We ran r2SCAN meta-GGA on a neutral Sc vacancy in ScZrRu2 (Fm-3m) (32-atom cell) and found that its mean outward NN displacement Δr around the defect is 0.014 Å and its maximum atomic displacement in the host lattice is 0.079 Å.
We ran r2SCAN meta-GGA on LuYCl3F3 (Fmm2, no. 42) and found that its V/N is 26.6 Å^3/atom.
We ran DFT (PBEsol) on Y3Si4 (Cmcm, no. 63) and found that its lattice parameter a is 3.935 Å, its b lattice parameter is 10.42 Å and its lattice constant c is 13.53 Å.
When neutral interstitial antimony (Sb_i) in In4PAs2Sb (P-4m2, no. 115) (32-atom cell) is calculated with DFT (PBEsol), the calculated energy separation between the highest filled and lowest empty states is 0.000 eV.
When GaSr3O (Pm-3m, no. 221) is calculated with r2SCAN meta-GGA, the incompressibility is 44 GPa.
We ran PBEsol+DMFT on Ir2CuO6 (P42/mnm) and found that its long-time d-shell moment in the paramagnet (maximum over sites) is 0.352 Bohr magnetons, its maximum short-time (τ = 0) d-shell moment is 0.918 Bohr magnetons and its quasiparticle mass enhancement is 1.300.
When the (11-20) surface of NiAs-type AlP (P63/mmc) (5.4 Å film) is calculated with HSE06 hybrid DFT (remark: doubtful: it includes the strain energy of another functional's geometry), the surface energy per unit area is 1.11 J/m^2.
We ran DSH on a manganese-on-scandium substitution (Mn_Sc) in CuScRa2O4 (P4/mmm, no. 123) (1 in 4) and found that its calculated maximum gap around the Fermi energy is 4.856 eV, its calculated energy separation between the highest filled and lowest empty states is 4.856 eV, its M_tot per cell is 4 Bohr magnetons and its maximum atom-resolved spin moment is 3.671 Bohr magnetons.
When a (100) slab of Ni2Zr2Sb (about 10 Å thick (on the ordered crystal's own axes), with Cu for the outermost Ni) is calculated with DFT (PBEsol), the density of states within about 0.2 eV of the Fermi energy is 0.651 states/eV per atom.
When the (11-20) surface of AuSrP (P-6m2, no. 187) (8.6 Å film) is calculated with r²SCAN+SOC, the IP is 3.58 eV.
When the (110) surface of Al2NP (Pmc2_1, no. 26) (9.0 Å film) is calculated with HLE17, the E_vac − E_CBM is 4.05 eV.
When a freestanding sheet of SnGeS2Se2 (P2_1/m, no. 11) (4 layers) is calculated with rev-vdW-DF2 (remark: doubtful), the effective mass of electrons is 0.29 mₑ.
When a neutral vacant cobalt site (Va_Co) (next to 5 Fe and 3 Ge) in Co3Fe2Ge (P-3m1, no. 164) (36-atom cell, from the pure elements) is calculated with r²SCAN+rVV10 (remark: doubtful: it includes the strain energy of another functional's geometry), the defect formation enthalpy ΔHf is 1.17 eV.
We ran PBEsol0 on a neutral Al-on-P antisite (next to 1 Al and 3 In) in InAlPAs (R3m) (32-atom cell) (remark: doubtful) and found that its calculated maximum gap around the Fermi energy is 0.248 eV, its M_tot per cell is 0.500 Bohr magnetons and its maximum atom-resolved spin moment is 0.048 Bohr magnetons.
When a chlorine-on-boron substitution (Cl_B) in CrB-type niobium monoboride (1 in 14) is calculated with SevenNet-l3i5 (machine-learned potential), the substitution energy E_sub is 2.75 eV.
We ran PET-MAD-S 1.6 (machine-learned potential) on CsIBrF (I4/mmm, no. 139) and found that its V/N is 35.9 Å^3/atom.
When HfTe3 (P21/m) is calculated with optB88-vdW, the density of states within about 0.4 eV of the Fermi energy is 0.310 states/eV per atom.
We ran HSE06 hybrid DFT on a sulfur-on-tellurium substitution (S_Te) (next to 1 Ge and 2 Sb) in a sheet of GeSbTe3 (16.7% S) (remark: doubtful) and found that its work function Φ is 5.38 eV.
When Ag substituting for Ti in Ti2Mo3Si3 (C2/c) (1 in 8) is calculated with DFT (PBEsol), the substitution energy E_sub is 2.57 eV.
When an indium-on-tin substitution (In_Sn) in antiperovskite SnY3C (1 in 8) is calculated with r2SCAN meta-GGA, the lattice parameter a is 4.890 Å, the average distance from the dopant site to its 12 nearest neighbors is 3.453 Å and the volume change per atom is 0.170 %.
When a bismuth-on-tellurium substitution (Bi_Te) (site 2 of 6) in CsSiTe3 (Cc, no. 9) (1 in 24) is calculated with r²SCAN+D3(BJ), the M_tot per cell is 1 Bohr magnetons and the maximum atom-resolved spin moment is 0.304 Bohr magnetons.
We ran r2SCAN meta-GGA on a tantalum-on-tungsten substitution (Ta_W) in Zn6W (Fm-3m, no. 225) (1 in 4) and found that its density of states within about 0.4 eV of the Fermi energy is 0.500 states/eV per atom.
We ran MACE-MPA-0 (machine-learned potential) on Al substituting for Zn in BaYZn2Ge2 (P63/mmc) (1 in 12) and found that its substitution energy E_sub is 0.18 eV.
When the (110) surface of Ca2Mg3La (P4/mmm) (11.0 Å film) is calculated with HSE06 hybrid DFT, the work function Φ is 2.99 eV.